Crystal, Symmetry, System, Method, Result, observed
PtNi3Si4, "R3, No. 146", -, PBEsol, lattice parameter a 6.502 Å; c-axis length 7.919 Å; ρ 8.309 g cm⁻³; mean nearest-neighbor separation 2.366 Å, -
Pt3PdSi4, Pm, +2% uniaxial strain along [100], PBE, lattice parameter a 5.760 Å; cell length b 3.563 Å; c-axis length 6.008 Å; ρ 10.83 g cm⁻³; mean nearest-neighbor separation 2.449 Å; d_min(Si–first shell) 2.439 Å, -
Sc2InGaN4, "Pmmm, No. 47", -, PBEsol, lattice parameter a 3.135 Å; cell length b 4.522 Å; c-axis length 6.305 Å; ρ 6.140 g cm⁻³; mean nearest-neighbor separation 2.186 Å, -
Ge5Sn, "I-4m2, No. 119", -, PBEsol, lattice parameter a 4.119 Å; c-axis length 17.53 Å; ρ 5.381 g cm⁻³; mean nearest-neighbor separation 2.505 Å; d_min(Sn–first shell) 2.606 Å; maximum distance from Sn to its first-shell neighbors 2.606 Å, -
GeSi2C2Sn, "Imm2, No. 44", (010)-plane biaxial strain: +1.5%, r²SCAN, lattice parameter a 3.160 Å; cell length b 11.33 Å; c-axis length 5.048 Å; ρ 4.988 g cm⁻³; mean nearest-neighbor separation 2.053 Å; d_min(Sn–first shell) 2.393 Å, -
Na2Au, "I4/mcm, No. 140", -, LDA, lattice parameter a 7.111 Å; c-axis length 5.484 Å; ρ 5.819 g cm⁻³; mean nearest-neighbor separation 2.893 Å, "a = 7.415, c = 5.522 Å (C16)"
BiAlO3, "Pmm2, No. 25", external pressure of 3 GPa, PBE, lattice parameter a 3.009 Å; cell length b 3.944 Å; c-axis length 5.214 Å; ρ 7.621 g cm⁻³; mean nearest-neighbor separation 2.006 Å; d_min(O–first shell) 1.896 Å, "BiAlO3 (perovskite, R3c) at ambient pressure: density 8.201 g/cm³ (from unit-cell volume)"
Sn2Sb2Se5, "Cm, No. 8", uniaxial strain ∥ [100]: -1%, r²SCAN, lattice parameter a 13.09 Å; cell length b 5.867 Å; c-axis length 9.320 Å; ρ 5.639 g cm⁻³; mean nearest-neighbor separation 2.738 Å; d_min(Se–first shell) 2.668 Å, -
AlB2-type TaB2, "P6/mmm, No. 191", -, PBE, lattice parameter a 3.101 Å; c-axis length 3.326 Å; ρ 12.14 g cm⁻³; mean nearest-neighbor separation 2.008 Å, "a = 3.08, c = 3.27 Å (AlB2 type), density 12.6 g/cm³ (AlB2 type, X-ray)"
Sb2Se2Te, R-3m, -, rVV10, lattice parameter a 4.221 Å; c-axis length 29.22 Å; ρ 5.844 g cm⁻³; mean nearest-neighbor separation 2.941 Å, "a = 4.12, c = 29.5 Å (hexagonal, single crystal, approximate, end of single-phase solid solution range)"
HfAlC2, R-3m, -, PBE, lattice parameter a 3.231 Å; c-axis length 15.04 Å; ρ 8.412 g cm⁻³; mean nearest-neighbor separation 2.233 Å; d_min(Al–first shell) 2.219 Å; maximum distance from Al to its first-shell neighbors 2.219 Å, -
Ba2Hf2O5S, I4/mmm, -0.75% uniaxial strain along [110], PBE, lattice parameter a 5.939 Å; c-axis length 9.278 Å; ρ 7.547 g cm⁻³; mean nearest-neighbor separation 2.321 Å; d_min(O–first shell) 2.098 Å; maximum distance from O to its first-shell neighbors 2.133 Å, -
TaMo6, "Fmmm, No. 69", uniaxial strain ∥ [010]: +1%, PBE, lattice parameter a 3.175 Å; cell length b 4.558 Å; c-axis length 31.30 Å; ρ 11.10 g cm⁻³; mean nearest-neighbor separation 2.725 Å; d_min(Mo–first shell) 2.713 Å, -
VSnS2Se2, -, "sheet, -0.75% uniaxial strain in its plane, at right angles to a shortest lattice vector", PBE, lattice parameter a 3.479 Å; cell length b 6.463 Å; mean nearest-neighbor separation 2.480 Å; distance between the outermost atomic planes 3.266 Å; d_min(S–first shell) 2.408 Å; maximum distance from S to its first-shell neighbors 2.611 Å, -
KTiO3, "P4mm, No. 99", -, r²SCAN, lattice parameter a 3.661 Å; c-axis length 5.555 Å; ρ 3.010 g cm⁻³; mean nearest-neighbor separation 2.020 Å, -
LaYAl2O6, I-42m, -3.6% biaxial strain in the (001) plane, PBEsol, lattice parameter a 5.073 Å; c-axis length 7.766 Å; ρ 6.278 g cm⁻³; mean nearest-neighbor separation 1.971 Å; d_min(La–first shell) 2.488 Å; maximum distance from La to its first-shell neighbors 2.845 Å, -
CuZnS2, "P3m1, No. 156", (0001)-plane biaxial strain: +2%, PBEsol, lattice parameter a 3.741 Å; c-axis length 6.087 Å; ρ 4.345 g cm⁻³; mean nearest-neighbor separation 2.278 Å; d_min(Zn–first shell) 2.309 Å; maximum distance from Zn to its first-shell neighbors 2.319 Å, -
Sc4Te2Se, "R-3m, No. 166", (0001)-plane biaxial strain: -1%, PBEsol, lattice parameter a 3.786 Å; c-axis length 39.35 Å; ρ 5.242 g cm⁻³; mean nearest-neighbor separation 2.805 Å; d_min(Sc–first shell) 2.672 Å; maximum distance from Sc to its first-shell neighbors 3.239 Å, -
WMoRh3Al7, "P312, No. 149", -, PBE, lattice parameter a 4.950 Å; c-axis length 8.442 Å; ρ 7.206 g cm⁻³; mean nearest-neighbor separation 2.643 Å, -
FePtPd2Ni4, "Pmm2, No. 25", -, PBEsol, lattice parameter a 3.693 Å; cell length b 3.711 Å; c-axis length 7.160 Å; ρ 11.82 g cm⁻³; mean nearest-neighbor separation 2.503 Å; d_min(Pt–first shell) 2.607 Å, -
SnGe3O8, "C2/m, No. 12", (001)-plane biaxial strain: -1%, PBE, lattice parameter a 9.010 Å; cell length b 5.943 Å; c-axis length 4.637 Å; ρ 6.215 g cm⁻³; mean nearest-neighbor separation 1.914 Å; d_min(O–first shell) 1.887 Å, -
Ga2AlP2As, "P3m1, No. 156", uniaxial strain ∥ [1-100]: -1%, PBEsol, lattice parameter a 3.876 Å; c-axis length 9.582 Å; ρ 4.014 g cm⁻³; mean nearest-neighbor separation 2.369 Å; d_min(Ga–first shell) 2.356 Å; maximum distance from Ga to its first-shell neighbors 2.447 Å, -
CsZnFeF6, "Imma, No. 74", -, PBE+U, lattice parameter a 7.414 Å; cell length b 7.549 Å; c-axis length 10.65 Å, -
MoVS4, "P-6m2, No. 187", -, rev-vdW-DF2, lattice parameter a 3.164 Å; c-axis length 12.07 Å; ρ 4.367 g cm⁻³; mean nearest-neighbor separation 2.379 Å; d_min(V–first shell) 2.352 Å; maximum distance from V to its first-shell neighbors 2.352 Å, -
Ti4Pt3NiSi8, Pm, -1% uniaxial strain along [001], PBE, lattice parameter a 5.814 Å; cell length b 3.640 Å; c-axis length 11.60 Å; ρ 7.188 g cm⁻³; mean nearest-neighbor separation 2.440 Å; d_min(Pt–first shell) 2.415 Å, -
Mo2S3Se, "P3m1, No. 156", uniaxial strain ∥ [11-20]: +0.5%, PBE+D3(BJ), lattice parameter a 3.180 Å; c-axis length 12.22 Å; ρ 5.676 g cm⁻³; mean nearest-neighbor separation 2.420 Å; d_min(Mo–first shell) 2.395 Å; maximum distance from Mo to its first-shell neighbors 2.521 Å, -
4H-SiC, "P63mc, No. 186", initialized in form 1 of P63mc, PBE, lattice parameter a 3.094 Å; c-axis length 10.13 Å; ρ 3.172 g cm⁻³; mean nearest-neighbor separation 1.894 Å; shortest Si–X distance (X any atom) 1.893 Å, "a = 3.073, c = 10.115 Å (4H), density 3.22 g/cm³ (4H, 298 K, from lattice parameters)"
AgCuIn4, "I422, No. 97", uniaxial strain ∥ [001]: +1%, r²SCAN, lattice parameter a 6.809 Å; c-axis length 5.435 Å; ρ 8.313 g cm⁻³; mean nearest-neighbor separation 2.840 Å; d_min(Cu–first shell) 2.717 Å; maximum distance from Cu to its first-shell neighbors 2.902 Å, -
Mg2CuGeO4, "Cm, No. 8", -, PBE, "lattice parameter a 4.298 Å; cell length b 4.198 Å; c-axis length 9.687 Å; ρ 4.837 g cm⁻³; mean nearest-neighbor separation 2.029 Å; ∠(a, c) of the conventional cell 102.3 degrees", -
Y2TaNbO8, "P-4m2, No. 115", -, PBEsol, lattice parameter a 3.990 Å; c-axis length 10.97 Å; ρ 5.513 g cm⁻³; mean nearest-neighbor separation 2.009 Å; d_min(O–first shell) 1.957 Å; maximum distance from O to its first-shell neighbors 2.143 Å, -
GaAlAs2, "R3m, No. 160", (0001)-plane biaxial strain: -2.4%, PBEsol, lattice parameter a 3.915 Å; c-axis length 39.77 Å; ρ 4.652 g cm⁻³; mean nearest-neighbor separation 2.420 Å; d_min(Al–first shell) 2.420 Å; maximum distance from Al to its first-shell neighbors 2.457 Å, -
Cs2AgCrCl6, P-3m1, -1% uniaxial strain along [11-20], PBE, lattice parameter a 7.379 Å; c-axis length 6.645 Å; ρ 3.406 g cm⁻³; mean nearest-neighbor separation 2.676 Å; d_min(Cl–first shell) 2.383 Å; maximum distance from Cl to its first-shell neighbors 2.385 Å, -